When the (111) surface of PbF2 (Fm-3m) (6.8 Å film) is calculated with optB88-vdW, the E_surf is 0.35 J/m2.
When a sheet of Al2TeSe is calculated with optB86b-vdW (remark: doubtful), the E_vac − E_CBM is 3.79 eV.
When a fcc zirconium(111) slab (12.9 Å film) is calculated with GGA-PBE, the E_surf is 1.50 J/m2. Experiment gives Zr (α (hcp), P63/mmc) a mean surface energy of 1.9 J/m².
When a PtCo2Si6(001) slab (Immm) (5.8 Å film) is calculated with r²SCAN (remark: doubtful), the electronic DOS in a window of about ±0.2 eV centered on the Fermi energy is 0.370 states/eV per atom.
We ran GGA-PBEsol on a neutral Sb vacancy (site 5 of 7) in Ga4Al3Sb7 (Cm) (42-atom cell) and found that its average outward displacement of the defect's nearest neighbors is -0.527 Å and its maximum atomic displacement in the host lattice is 0.837 Å.
We ran PET-OMat-S+D3(BJ) (machine-learned potential) on the Si_Ga defect (next to 1 In and 3 Se) in In2Ga2SSe3 (P3m1) (under +1% of biaxial strain in the (0001) plane (on the ordered crystal's own axes), 1 in 8) and found that its energy of substitution is 1.22 eV.
We ran HSE06@PBE on the (11-20) surface of GaAlSb2 (R3m) (8.7 Å film) and found that its calculated lowest direct bandgap is 1.541 eV.
We ran vdW-DF-C09 on a rutile-type ruthenium dioxide(100) slab (4.5 Å film) and found that its E_surf is 2.02 J/m2.
We ran PW91 on the (0001) surface of CoIr2 (P-3m1) (12.7 Å film) (remark: doubtful: it includes the strain energy of another functional's geometry) and found that its E_surf is 1.98 J/m2.
We ran HSE03 on sodium triselenide (Cmc21) and found that its calculated VBM–CBM gap is 1.12 eV.
We ran GGA-PBEsol on the neutral O_i defect in Hf5C4N (R-3m) (30-atom cell, from the pure elements) and found that its defect formation energy is 0.92 eV.
When a L21 CrFe2Al(110) slab (5.9 Å film) is calculated with GGA-PBE (remark: doubtful), the magnetic moment is 0.33 Bohr magnetons per atom.